Relaxed structures from a DFT study of Sn on Ag's site at the 1/2⟨110⟩ edge dislocation in Ag (Fm-3m)

They can include metastable forms and reference structures, such as a clean host or a free molecule. Learned potentials proposed many of the starting structures, and made any amorphous part.

The defect in the dipole's cell (Ag743Sn), relaxed in PBEsol with the first 506 atoms held:
744
Lattice="44.7243 0 0 0.0742 28.0606 2.4825 0 0 9.93" pbc="T T T"
Ag 2.851 1.278 0.74
Ag 17.828 1.309 0.727
Ag 5.831 1.37 0.713
Ag 8.823 1.406 0.7
Ag 11.834 1.407 0.698
Ag 14.84 1.382 0.706
Ag 21.371 8.113 0.733
Ag 38.652 0.923 0.821
Ag 41.619 1.02 0.801
Ag 44.594 1.149 0.772
Ag 2.205 8.219 0.763
Ag 18.615 8.267 0.823
Ag 4.942 8.344 0.886
Ag 15.89 8.344 0.969
Ag 7.666 8.354 1.034
Ag 10.408 8.318 1.119
Ag 13.159 8.323 1.093
Ag 7.291 3.689 1.427
Ag 10.323 3.689 1.405
Ag 13.361 3.683 1.412
Ag 16.388 3.652 1.448
Ag 1.283 3.509 1.516
Ag 19.396 3.549 1.497
Ag 4.277 3.631 1.471
Ag 28.517 10.221 1.529
Ag 31.339 10.193 1.513
Ag 34.165 10.188 1.512
Ag 36.99 10.206 1.524
Ag 39.812 10.262 1.542
Ag 37.128 3.201 1.586
Ag 40.073 3.27 1.574
Ag 43.03 3.377 1.551
Ag 25.702 10.288 1.553
Ag 22.903 10.407 1.585
Ag 42.62 10.367 1.566
Ag 0.684 10.513 1.605
Ag 20.121 10.562 1.635
Ag 39.712 17.345 1.584
Ag 3.462 10.659 1.667
Ag 6.243 10.733 1.748
Ag 17.342 10.686 1.708
Ag 42.49 17.479 1.653
Ag 0.55 17.631 1.697
Ag 3.353 17.748 1.724
Ag 6.171 17.817 1.743
Ag 14.646 17.824 1.748
Ag 17.464 17.769 1.726
Ag 9.02 10.729 1.817
Ag 11.79 10.718 1.832
Ag 14.562 10.723 1.789
Ag 8.997 17.844 1.758
Ag 11.822 17.844 1.761
Ag 8.808 5.973 2.09
Ag 11.844 5.965 2.076
Ag 14.892 5.957 2.115
Ag 17.975 5.896 2.209
Ag 5.738 5.956 2.161
Ag 41.464 5.625 2.344
Ag 23.972 5.651 2.331
Ag 44.409 5.737 2.311
Ag 21.005 5.773 2.288
Ag 2.676 5.865 2.253
Ag 29.819 5.511 2.363
Ag 32.726 5.492 2.366
Ag 35.631 5.503 2.367
Ag 38.542 5.545 2.361
Ag 26.904 5.562 2.354
Ag 35.565 12.558 2.35
Ag 38.371 12.588 2.378
Ag 41.173 12.672 2.41
Ag 43.964 12.809 2.443
Ag 7.437 27.154 2.445
Ag 10.408 27.176 2.444
Ag 13.383 27.163 2.445
Ag 2.026 12.96 2.481
Ag 18.78 12.996 2.5
Ag 4.818 13.067 2.527
Ag 40.976 19.775 2.482
Ag 40.269 26.726 2.541
Ag 43.249 26.849 2.509
Ag 1.503 26.981 2.479
Ag 4.472 27.089 2.455
Ag 16.354 27.112 2.452
Ag 7.614 13.105 2.576
Ag 10.404 13.104 2.605
Ag 13.193 13.098 2.594
Ag 15.985 13.076 2.55
Ag 43.745 19.926 2.555
Ag 1.839 20.052 2.575
Ag 4.688 20.14 2.578
Ag 7.549 20.188 2.581
Ag 10.413 20.203 2.584
Ag 13.275 20.193 2.583
Ag 16.134 20.155 2.579
Ag 1.36 1.215 3.238
Ag 4.34 1.331 3.207
Ag 7.325 1.394 3.187
Ag 10.328 1.41 3.181
Ag 13.339 1.399 3.183
Ag 16.335 1.353 3.197
Ag 31.307 7.837 3.17
Ag 34.17 7.833 3.171
Ag 25.595 7.933 3.179
Ag 28.447 7.867 3.174
Ag 37.033 7.854 3.174
Ag 39.893 7.911 3.177
Ag 22.768 8.042 3.195
Ag 42.737 8.008 3.181
Ag 0.821 8.142 3.21
Ag 39.749 14.986 3.238
Ag 40.134 0.966 3.295
Ag 43.105 1.082 3.269
Ag 19.987 8.192 3.252
Ag 3.578 8.291 3.299
Ag 42.539 15.107 3.282
Ag 0.601 15.26 3.319
Ag 17.251 8.322 3.375
Ag 6.304 8.363 3.445
Ag 3.395 15.386 3.351
Ag 17.415 15.407 3.36
Ag 6.198 15.457 3.383
Ag 9.004 15.478 3.409
Ag 11.808 15.476 3.415
Ag 14.612 15.46 3.395
Ag 0.195 22.325 3.434
Ag 3.134 22.431 3.405
Ag 6.052 22.502 3.391
Ag 8.961 22.537 3.387
Ag 11.866 22.54 3.388
Ag 14.774 22.515 3.392
Ag 14.527 8.338 3.522
Ag 41.941 22.197 3.485
Ag 9.034 8.334 3.572
Ag 11.785 8.315 3.603
Ag 5.781 3.67 3.93
Ag 8.806 3.692 3.894
Ag 11.843 3.686 3.887
Ag 14.876 3.675 3.91
Ag 41.549 3.32 4.047
Ag 44.516 3.442 4.017
Ag 20.892 3.481 4.002
Ag 2.778 3.575 3.977
Ag 17.894 3.609 3.955
Ag 27.108 10.249 4.022
Ag 29.928 10.204 4.002
Ag 32.752 10.188 3.993
Ag 35.578 10.193 3.999
Ag 38.402 10.228 4.015
Ag 24.3 10.341 4.05
Ag 41.218 10.309 4.035
Ag 35.658 3.181 4.069
Ag 38.599 3.23 4.064
Ag 44.016 10.436 4.065
Ag 21.511 10.482 4.09
Ag 2.073 10.59 4.115
Ag 41.101 17.405 4.104
Ag 18.733 10.634 4.151
Ag 4.852 10.708 4.189
Ag 15.952 10.715 4.233
Ag 43.88 17.557 4.16
Ag 1.949 17.695 4.195
Ag 4.76 17.789 4.216
Ag 7.584 17.835 4.234
Ag 10.41 17.846 4.244
Ag 13.234 17.837 4.239
Ag 16.056 17.802 4.22
Ag 43.327 24.556 4.23
Ag 1.575 24.684 4.197
Ag 4.529 24.784 4.176
Ag 7.472 24.844 4.168
Ag 16.298 24.805 4.175
Ag 10.412 24.866 4.168
Ag 13.353 24.854 4.169
Ag 7.633 10.738 4.27
Ag 10.406 10.721 4.314
Ag 13.175 10.72 4.3
Ag 40.337 24.427 4.273
Ag 16.433 5.937 4.64
Ag 7.278 5.972 4.6
Ag 10.327 5.968 4.559
Ag 13.363 5.963 4.571
Ag 19.499 5.839 4.736
Ag 4.199 5.92 4.693
Ag 28.363 5.532 4.842
Ag 31.273 5.498 4.847
Ag 34.178 5.494 4.849
Ag 37.086 5.52 4.848
Ag 25.441 5.602 4.827
Ag 40.001 5.581 4.837
Ag 22.495 5.708 4.795
Ag 42.932 5.678 4.812
Ag 1.173 5.801 4.769
Ag 36.968 12.568 4.845
Ag 39.773 12.623 4.877
Ag 42.57 12.736 4.909
Ag 0.633 12.886 4.944
Ag 39.609 19.711 4.902
Ag 2.988 27.04 4.948
Ag 5.954 27.127 4.931
Ag 14.869 27.143 4.93
Ag 17.839 27.069 4.942
Ag 8.922 27.17 4.926
Ag 11.896 27.174 4.927
Ag 20.174 12.93 4.96
Ag 3.421 13.022 4.986
Ag 17.383 13.045 5.007
Ag 6.216 13.094 5.035
Ag 42.354 19.851 5.01
Ag 38.779 26.68 5.037
Ag 41.759 26.784 5.008
Ag 44.739 26.916 4.976
Ag 9.01 13.107 5.078
Ag 11.798 13.101 5.087
Ag 14.588 13.092 5.058
Ag 0.425 19.994 5.052
Ag 3.261 20.101 5.06
Ag 6.118 20.168 5.062
Ag 8.981 20.199 5.065
Ag 11.844 20.201 5.067
Ag 14.705 20.178 5.064
Ag 44.594 1.149 5.736
Ag 2.851 1.278 5.705
Ag 17.828 1.309 5.692
Ag 5.831 1.37 5.678
Ag 8.823 1.406 5.665
Ag 11.834 1.407 5.663
Ag 14.84 1.382 5.671
Ag 29.877 7.848 5.654
Ag 32.739 7.832 5.652
Ag 35.602 7.84 5.655
Ag 27.019 7.895 5.659
Ag 38.464 7.878 5.658
Ag 24.177 7.982 5.667
Ag 41.318 7.954 5.66
Ag 21.371 8.113 5.698
Ag 44.147 8.07 5.673
Ag 2.206 8.219 5.728
Ag 38.352 14.95 5.695
Ag 41.145 15.039 5.744
Ag 38.651 0.923 5.786
Ag 41.619 1.02 5.766
Ag 18.615 8.267 5.788
Ag 43.932 15.184 5.784
Ag 1.997 15.329 5.818
Ag 4.796 15.429 5.849
Ag 18.814 15.36 5.824
Ag 4.942 8.344 5.851
Ag 15.89 8.344 5.934
Ag 16.013 15.44 5.86
Ag 7.601 15.472 5.88
Ag 10.407 15.479 5.898
Ag 13.21 15.471 5.89
Ag 43.437 22.262 5.939
Ag 1.668 22.382 5.9
Ag 4.594 22.471 5.879
Ag 7.507 22.523 5.871
Ag 10.414 22.542 5.87
Ag 13.32 22.531 5.872
Ag 16.231 22.489 5.879
Ag 7.666 8.354 5.999
Ag 40.428 22.137 6.005
Ag 10.408 8.318 6.084
Ag 13.159 8.323 6.058
Ag 4.277 3.631 6.436
Ag 7.291 3.689 6.392
Ag 10.324 3.689 6.37
Ag 13.361 3.683 6.378
Ag 16.388 3.652 6.413
Ag 40.073 3.27 6.54
Ag 43.03 3.377 6.516
Ag 1.283 3.509 6.481
Ag 19.396 3.549 6.462
Ag 28.517 10.221 6.494
Ag 31.34 10.193 6.478
Ag 34.165 10.188 6.477
Ag 36.99 10.206 6.489
Ag 25.702 10.289 6.518
Ag 39.812 10.262 6.507
Ag 42.62 10.367 6.531
Ag 39.712 17.345 6.549
Ag 37.128 3.201 6.55
Ag 22.903 10.407 6.55
Ag 0.684 10.512 6.57
Ag 20.121 10.562 6.6
Ag 3.462 10.659 6.632
Ag 42.49 17.479 6.618
Ag 8.942 24.859 6.65
Ag 6.243 10.733 6.713
Ag 17.343 10.687 6.673
Ag 0.55 17.631 6.662
Ag 3.353 17.748 6.689
Ag 6.171 17.817 6.708
Ag 8.997 17.844 6.723
Ag 11.822 17.844 6.725
Ag 14.646 17.824 6.713
Ag 17.464 17.769 6.691
Ag 41.834 24.489 6.733
Ag 0.092 24.622 6.695
Ag 3.054 24.738 6.667
Ag 6.001 24.819 6.653
Ag 14.825 24.834 6.654
Ag 11.883 24.864 6.651
Ag 9.02 10.73 6.781
Ag 11.79 10.718 6.797
Ag 14.563 10.723 6.754
Ag 11.843 5.965 7.041
Ag 5.738 5.956 7.126
Ag 8.807 5.973 7.055
Ag 14.893 5.957 7.08
Ag 2.676 5.865 7.218
Ag 17.974 5.896 7.174
Ag 29.819 5.511 7.328
Ag 32.726 5.492 7.331
Ag 35.631 5.503 7.332
Ag 38.542 5.546 7.326
Ag 26.904 5.562 7.319
Ag 41.464 5.625 7.309
Ag 23.972 5.651 7.296
Ag 44.409 5.737 7.276
Ag 21.005 5.773 7.252
Ag 35.565 12.558 7.314
Ag 38.371 12.589 7.343
Ag 41.173 12.673 7.375
Ag 43.964 12.809 7.408
Ag 2.026 12.96 7.446
Ag 40.976 19.775 7.447
Ag 1.503 26.981 7.444
Ag 4.472 27.089 7.42
Ag 16.354 27.112 7.416
Ag 7.437 27.154 7.41
Ag 10.408 27.176 7.409
Ag 13.383 27.163 7.411
Ag 18.78 12.996 7.465
Ag 4.818 13.067 7.492
Ag 7.614 13.105 7.541
Ag 15.985 13.076 7.515
Ag 43.745 19.926 7.52
Ag 1.839 20.052 7.54
Ag 4.688 20.14 7.543
Ag 7.549 20.188 7.546
Ag 10.413 20.203 7.549
Ag 13.275 20.193 7.548
Ag 16.134 20.155 7.544
Ag 40.269 26.726 7.506
Ag 43.249 26.849 7.474
Ag 10.404 13.104 7.57
Ag 13.192 13.098 7.559
Ag 10.327 1.41 8.146
Ag 13.339 1.398 8.148
Ag 31.307 7.837 8.135
Ag 34.17 7.833 8.136
Ag 25.595 7.933 8.144
Ag 28.447 7.867 8.139
Ag 37.033 7.854 8.139
Ag 39.893 7.911 8.141
Ag 42.737 8.008 8.146
Ag 43.105 1.082 8.234
Ag 1.36 1.215 8.203
Ag 4.34 1.331 8.172
Ag 7.325 1.394 8.152
Ag 16.335 1.353 8.162
Ag 22.768 8.043 8.16
Ag 0.821 8.142 8.175
Ag 19.987 8.192 8.217
Ag 39.749 14.986 8.203
Ag 42.539 15.107 8.247
Ag 40.134 0.966 8.26
Ag 3.578 8.291 8.264
Ag 17.251 8.322 8.34
Ag 0.601 15.26 8.284
Ag 3.395 15.386 8.316
Ag 17.414 15.407 8.325
Ag 6.198 15.457 8.348
Ag 6.304 8.363 8.41
Ag 9.004 15.478 8.374
Ag 11.808 15.476 8.38
Ag 14.612 15.46 8.36
Ag 41.941 22.198 8.45
Ag 0.196 22.325 8.399
Ag 3.134 22.43 8.37
Ag 6.052 22.502 8.356
Ag 8.961 22.537 8.352
Ag 11.866 22.54 8.353
Ag 14.774 22.515 8.357
Ag 9.034 8.333 8.537
Ag 14.527 8.338 8.487
Ag 11.785 8.315 8.568
Ag 2.778 3.575 8.942
Ag 17.894 3.609 8.92
Ag 5.782 3.67 8.895
Ag 8.805 3.692 8.86
Ag 11.843 3.686 8.852
Ag 14.877 3.675 8.874
Ag 35.658 3.181 9.034
Ag 38.599 3.23 9.029
Ag 41.55 3.319 9.012
Ag 44.516 3.442 8.982
Ag 20.893 3.481 8.967
Ag 27.108 10.249 8.987
Ag 29.928 10.204 8.967
Ag 32.752 10.188 8.958
Ag 35.578 10.193 8.964
Ag 38.402 10.228 8.98
Ag 24.3 10.341 9.015
Ag 41.218 10.309 9
Ag 44.016 10.436 9.03
Ag 21.51 10.483 9.055
Ag 2.073 10.59 9.08
Ag 18.732 10.634 9.116
Ag 41.101 17.405 9.068
Ag 43.88 17.557 9.124
Ag 4.529 24.783 9.141
Ag 7.472 24.844 9.133
Ag 16.298 24.805 9.14
Ag 10.413 24.866 9.133
Ag 13.353 24.854 9.134
Ag 4.852 10.708 9.154
Ag 7.633 10.737 9.235
Ag 15.952 10.715 9.198
Ag 1.949 17.695 9.159
Ag 4.761 17.789 9.18
Ag 7.584 17.835 9.198
Ag 10.41 17.847 9.208
Ag 13.234 17.837 9.203
Ag 16.056 17.802 9.184
Ag 40.337 24.427 9.238
Ag 43.327 24.556 9.195
Ag 1.575 24.684 9.162
Ag 10.405 10.721 9.279
Ag 13.175 10.721 9.265
Ag 10.328 5.968 9.524
Ag 13.363 5.963 9.535
Ag 16.434 5.937 9.606
Ag 7.278 5.973 9.566
Ag 1.173 5.801 9.734
Ag 19.5 5.839 9.701
Ag 4.199 5.92 9.658
Ag 28.363 5.532 9.807
Ag 31.273 5.498 9.812
Ag 34.178 5.494 9.814
Ag 37.086 5.52 9.813
Ag 25.441 5.602 9.792
Ag 40.001 5.581 9.802
Ag 22.495 5.708 9.76
Ag 42.932 5.678 9.777
Ag 36.968 12.568 9.81
Ag 39.773 12.623 9.842
Ag 42.57 12.736 9.874
Ag 0.633 12.886 9.909
Ag 20.174 12.93 9.925
Ag 39.609 19.711 9.866
Ag 44.739 26.916 9.94
Ag 2.988 27.04 9.912
Ag 5.954 27.127 9.895
Ag 14.869 27.143 9.894
Ag 17.839 27.069 9.906
Ag 8.921 27.17 9.89
Ag 11.896 27.174 9.892
Ag 3.421 13.022 9.951
Ag 17.383 13.045 9.972
Ag 6.216 13.094 10
Ag 9.01 13.106 10.043
Ag 14.588 13.092 10.023
Ag 42.354 19.851 9.974
Ag 0.425 19.994 10.016
Ag 3.261 20.101 10.024
Ag 6.118 20.168 10.026
Ag 8.981 20.199 10.029
Ag 11.844 20.201 10.031
Ag 14.705 20.178 10.028
Ag 38.779 26.68 10.001
Ag 41.759 26.784 9.972
Ag 11.798 13.101 10.052
Ag 29.877 7.848 10.619
Ag 32.739 7.832 10.617
Ag 35.602 7.84 10.62
Ag 27.019 7.895 10.624
Ag 38.464 7.878 10.623
Ag 24.177 7.982 10.632
Ag 41.318 7.954 10.625
Ag 44.147 8.07 10.638
Ag 38.352 14.95 10.66
Ag 41.145 15.039 10.708
Ag 43.932 15.184 10.748
Ag 1.997 15.329 10.782
Ag 4.796 15.429 10.813
Ag 16.014 15.439 10.824
Ag 18.814 15.36 10.788
Ag 7.601 15.472 10.844
Ag 4.595 22.471 10.843
Ag 7.507 22.523 10.835
Ag 10.414 22.542 10.834
Ag 13.32 22.531 10.836
Ag 16.231 22.489 10.843
Ag 10.406 15.479 10.862
Ag 13.21 15.471 10.854
Ag 43.437 22.262 10.903
Ag 1.668 22.382 10.864
Ag 40.428 22.137 10.969
Ag 3.054 24.739 11.631
Ag 6.002 24.819 11.617
Ag 14.825 24.834 11.618
Ag 8.943 24.859 11.614
Ag 11.883 24.864 11.615
Ag 41.834 24.489 11.697
Ag 0.092 24.622 11.659
Ag 26.771 0.945 0.807
Ag 29.736 0.881 0.817
Ag 32.714 0.863 0.824
Ag 35.688 0.874 0.828
Ag 23.794 1.057 0.789
Ag 20.811 1.19 0.76
Ag 22.385 3.414 1.538
Ag 28.305 3.216 1.579
Ag 31.246 3.175 1.583
Ag 34.187 3.172 1.585
Ag 25.355 3.295 1.565
Ag 25.83 17.363 1.591
Ag 23.053 17.515 1.653
Ag 20.268 17.665 1.695
Ag 30.04 19.679 2.218
Ag 32.782 19.712 2.156
Ag 35.525 19.685 2.211
Ag 32.761 12.555 2.339
Ag 38.249 19.674 2.347
Ag 27.154 12.606 2.388
Ag 29.958 12.566 2.355
Ag 24.357 12.704 2.422
Ag 27.294 19.666 2.359
Ag 21.567 12.853 2.457
Ag 24.564 19.804 2.488
Ag 28.276 26.661 2.542
Ag 25.282 26.763 2.525
Ag 22.299 26.891 2.499
Ag 19.323 27.018 2.471
Ag 21.797 19.962 2.551
Ag 18.979 20.079 2.57
Ag 31.287 26.638 2.565
Ag 34.298 26.631 2.573
Ag 37.291 26.651 2.565
Ag 19.318 1.254 3.226
Ag 28.582 14.943 3.195
Ag 31.373 14.932 3.156
Ag 34.162 14.925 3.153
Ag 36.954 14.931 3.188
Ag 25.788 15.008 3.246
Ag 28.253 0.904 3.297
Ag 31.222 0.864 3.302
Ag 34.202 0.864 3.31
Ag 37.172 0.893 3.309
Ag 25.285 0.994 3.281
Ag 22.304 1.122 3.258
Ag 22.999 15.145 3.287
Ag 20.211 15.298 3.323
Ag 20.619 22.359 3.426
Ag 17.688 22.455 3.402
Ag 23.587 22.234 3.474
Ag 26.615 22.112 3.581
Ag 38.899 22.091 3.568
Ag 29.795 22.067 3.698
Ag 32.803 22.067 3.688
Ag 35.829 22.057 3.653
Ag 32.773 17.311 3.922
Ag 23.873 3.349 4.034
Ag 27.223 17.324 4.035
Ag 30.001 17.307 3.957
Ag 35.544 17.297 3.951
Ag 38.322 17.308 4.025
Ag 26.832 3.249 4.055
Ag 29.775 3.189 4.064
Ag 32.716 3.168 4.066
Ag 24.443 17.434 4.108
Ag 21.664 17.596 4.158
Ag 18.869 17.722 4.193
Ag 22.211 24.596 4.219
Ag 19.247 24.717 4.191
Ag 34.315 24.346 4.347
Ag 28.231 24.364 4.303
Ag 31.288 24.357 4.348
Ag 37.333 24.351 4.319
Ag 25.2 24.464 4.259
Ag 31.405 19.712 4.652
Ag 34.156 19.703 4.653
Ag 31.359 12.559 4.826
Ag 34.163 12.553 4.824
Ag 28.664 19.686 4.758
Ag 36.888 19.67 4.757
Ag 25.754 12.65 4.888
Ag 28.556 12.583 4.853
Ag 22.961 12.775 4.921
Ag 25.936 19.73 4.912
Ag 23.189 19.888 5.01
Ag 20.393 20.025 5.045
Ag 29.775 26.639 5.033
Ag 26.782 26.702 5.013
Ag 23.792 26.823 4.995
Ag 20.81 26.957 4.968
Ag 17.558 20.121 5.058
Ag 32.793 26.631 5.054
Ag 35.797 26.635 5.054
Ag 32.768 14.927 5.631
Ag 35.558 14.925 5.649
Ag 20.812 1.189 5.725
Ag 29.979 14.936 5.654
Ag 27.185 14.969 5.704
Ag 24.392 15.07 5.75
Ag 26.77 0.944 5.774
Ag 29.736 0.878 5.784
Ag 32.71 0.858 5.787
Ag 35.687 0.872 5.793
Ag 23.798 1.053 5.752
Ag 21.606 15.225 5.788
Ag 22.095 22.298 5.926
Ag 19.15 22.411 5.894
Ag 25.092 22.169 5.986
Ag 28.196 22.083 6.101
Ag 37.363 22.065 6.098
Ag 31.288 22.068 6.169
Ag 34.312 22.061 6.156
Ag 31.39 17.308 6.413
Ag 34.158 17.304 6.412
Ag 28.305 3.216 6.542
Ag 31.245 3.175 6.547
Ag 25.355 3.296 6.528
Ag 22.386 3.413 6.502
Ag 28.614 17.307 6.475
Ag 36.932 17.294 6.467
Ag 34.187 3.17 6.55
Ag 25.831 17.367 6.557
Ag 23.055 17.517 6.618
Ag 20.268 17.664 6.66
Ag 26.711 24.402 6.748
Ag 23.704 24.527 6.716
Ag 20.727 24.659 6.687
Ag 17.77 24.766 6.664
Ag 29.75 24.35 6.796
Ag 32.797 24.348 6.829
Ag 35.825 24.343 6.82
Ag 38.839 24.38 6.779
Ag 32.78 19.713 7.118
Ag 30.032 19.693 7.169
Ag 35.524 19.686 7.177
Ag 29.958 12.567 7.319
Ag 32.761 12.554 7.304
Ag 27.303 19.687 7.312
Ag 38.248 19.674 7.312
Ag 27.155 12.608 7.352
Ag 24.356 12.705 7.387
Ag 21.567 12.852 7.422
Ag 24.571 19.81 7.449
Ag 19.323 27.017 7.436
Ag 21.797 19.96 7.515
Ag 18.98 20.079 7.535
Ag 31.276 26.629 7.524
Ag 34.294 26.627 7.538
Ag 28.276 26.662 7.507
Ag 37.29 26.65 7.53
Ag 25.291 26.756 7.485
Ag 22.303 26.889 7.463
Ag 31.375 14.93 8.12
Ag 34.163 14.924 8.118
Ag 25.284 0.997 8.246
Ag 22.304 1.121 8.222
Ag 19.319 1.254 8.19
Ag 28.583 14.943 8.16
Ag 36.955 14.931 8.153
Ag 25.787 15.008 8.211
Ag 28.253 0.91 8.261
Ag 31.222 0.867 8.267
Ag 34.2 0.861 8.274
Ag 37.17 0.892 8.273
Ag 22.997 15.143 8.251
Ag 20.211 15.298 8.289
Ag 23.58 22.233 8.429
Ag 20.619 22.358 8.389
Ag 17.688 22.454 8.367
Ag 26.59 22.113 8.487
Ag 38.9 22.091 8.533
Ag 29.767 22.069 8.597
Ag 32.801 22.065 8.645
Ag 35.831 22.058 8.615
Ag 30.004 17.304 8.919
Ag 32.775 17.309 8.887
Ag 35.544 17.296 8.916
Ag 29.776 3.192 9.029
Ag 32.716 3.169 9.031
Ag 26.831 3.252 9.021
Ag 23.873 3.351 9
Ag 27.222 17.32 8.998
Ag 38.322 17.308 8.99
Ag 24.439 17.43 9.071
Ag 21.663 17.595 9.123
Ag 18.868 17.722 9.158
Ag 28.22 24.375 9.238
Ag 25.197 24.463 9.212
Ag 22.213 24.595 9.183
Ag 19.246 24.717 9.156
Ag 31.278 24.35 9.297
Ag 34.311 24.344 9.311
Ag 37.334 24.351 9.284
Ag 31.405 19.711 9.611
Ag 34.154 19.705 9.617
Ag 28.666 19.663 9.714
Ag 36.888 19.67 9.721
Ag 28.556 12.58 9.816
Ag 31.36 12.558 9.79
Ag 34.163 12.553 9.789
Ag 25.754 12.647 9.852
Ag 22.961 12.775 9.886
Ag 25.926 19.718 9.867
Ag 20.812 26.956 9.931
Ag 23.188 19.889 9.974
Ag 20.393 20.025 10.011
Ag 17.559 20.121 10.022
Ag 29.773 26.639 10.003
Ag 32.785 26.627 10.015
Ag 35.794 26.634 10.018
Ag 26.78 26.705 9.983
Ag 23.795 26.822 9.958
Ag 29.98 14.93 10.619
Ag 32.768 14.928 10.596
Ag 35.558 14.925 10.614
Ag 27.185 14.962 10.669
Ag 24.391 15.068 10.715
Ag 21.605 15.224 10.753
Ag 25.05 22.165 10.943
Ag 22.091 22.3 10.893
Ag 19.15 22.411 10.859
Sn 28.206 22.091 11.072
Ag 31.326 22.065 11.132
Ag 34.315 22.061 11.121
Ag 37.361 22.065 11.063
Ag 28.614 17.298 11.438
Ag 31.389 17.308 11.378
Ag 34.159 17.304 11.376
Ag 36.932 17.293 11.432
Ag 17.77 24.766 11.629
Ag 26.679 24.418 11.728
Ag 38.838 24.379 11.745
Ag 23.699 24.531 11.686
Ag 20.727 24.661 11.651
Ag 35.825 24.344 11.783
Ag 29.788 24.365 11.784
Ag 32.804 24.354 11.797
